First-principles data

Compound  Symmetry  Theory  Remark  Lowest optical phonon at the zone centre (negative if imaginary) [cm⁻¹]
barium lead zirconium oxide (BaPbZr2O6)  No. 38  MACE-MPA-0 (machine-learned potential)  -  -37.11
IrMoO5  Amm2  PET-OMat-S (machine-learned potential)  -  66.87
molybdenum niobium nitride (MoNb2N3)  No. 12  SevenNet-l3i5 (machine-learned potential)  doubtful: it relaxed to a cell whose proportions differ from the given one's by over 8%  -31.08
yttrium scandium nitride (YSc2N3)  No. 71  PET-OMAD-S (machine-learned potential)  -  187.7